DFT results

r²SCAN+U predicts that Pu<sub>2</sub>KBr<sub>8</sub> (P-1) has a mean Bader charge (K) of 0.89 e, a mean Bader charge (Pu) of 2.06 e and a mean Bader charge (Br) of -0.63 e.

r2SCAN gives LaRu2Al2B (P4/mmm) a unscreened plasma energy of free electrons of 3.06 eV, a least unscreened plasma energy over polarisations of 2.76 eV, a lowest plasmon of 14.82 eV, a sunlight absorbed by an opaque piece of 51 %, a daylight through a 10 nm film of 34 % and a width of hyperbolic range of 0.00 eV.

r²SCAN+rVV10 shifted to the HSE06 gap gives Pb<sub>3</sub>O<sub>4</sub>BF (Pbcm) a refractive index at long wavelengths of 2.14, an electronic permittivity of 4.57, a refractive index at 589 nm of 2.22, a birefringence at long wavelengths of 0.071, a birefringence at 589 nm of 0.077 and a Abbe number of 19.

r2SCAN predicts that Pt<sub>8</sub>La<sub>2</sub>B (Amm2) (remark: metallic, and in good metals electrons carry most of the heat) has a bulk over shear modulus of 2.92, a longitudinal sound speed of 4.09 km/s, a transverse sound speed of 1.98 km/s, a mean sound speed of 2.23 km/s, a Debye temperature of 253 K and a minimum lattice thermal conductivity of 0.65 W/(m K).

r²SCAN+rVV10 gives CuNa<sub>2</sub>Sb<sub>2</sub> (C2/m) an interband ε2 (3 eV) of 12 and an interband ε2 (5 eV) of 7.8.

r²SCAN shifted to the HSE06 gap gives LiLaGeO4 (Pbcn) an onset of direct absorption at 1 per μm of 6.35 eV, a theoretical onset above band gap of 0.13 eV, an onset of direct absorption at 10 per μm of 6.85 eV, a direct absorption at 589 nm of 0.00 per μm and an efficiency of an ideal solar cell 0.5 μm thick by direct absorption of 0.0 %.

r²SCAN+rVV10 gives RhNiSr<sub>6</sub> (C2/m) a plasma frequency of 2.21 eV, a rms Fermi velocity of 3.72 ×10⁵ m/s, a resistivity times mean free path of 39.8 ×10⁻¹⁶ Ω m², a lowest plasma frequency of 1.90 eV, a highest plasma frequency of 2.65 eV and a resistivity times mean free path along best axis of 28.0 ×10⁻¹⁶ Ω m².

r²SCAN+rVV10 gives Rb3MgCd2Br9 (P-3m1) a volume of 31.6 Å³/atom.

r²SCAN+rVV10 predicts that CaSrSe<sub>2</sub> (P4/nmm) has a field gradient Vzz (Sr) of 1.60 ×10²¹ V/m², a field gradient's asymmetry (Sr) of 0.00, a quadrupole coupling size (Sr) of 11.8 MHz, a highest NQR line (Sr) of 1.96 MHz, a field gradient Vzz (Ca) of -0.99 ×10²¹ V/m² and a field gradient's asymmetry (Ca) of 0.00.

r2SCAN predicts that GaCuTiSi (P4/nmm) has a reflectance (450 nm) of 52 %, a reflectance (550 nm) of 47 %, a reflectance (633 nm) of 46 % and a reflectance (650 nm) of 47 %.

r²SCAN+U predicts that CrFeTlF<sub>6</sub> (Cc) has a site moments (Fe) of 3.49 μB and a site moments (Cr) of 2.41 μB.

r²SCAN+rVV10 predicts that C<sub>14</sub>H<sub>20</sub>N<sub>2</sub>O<sub>3</sub>S (P-1) has a formation energy of -0.20 eV/atom.